Al2 Cu5 (space group I4/mmm, tetragonal), at 2.5 gigapascals; r²SCAN+SOC; mean atomic volume: 12.0 Å3/atom
WMoCo3Al3 (space group Pmm2); SevenNet-0 (machine-learned potential); lowest ω_opt(Γ) (< 0 if imaginary): -26.71 cm⁻¹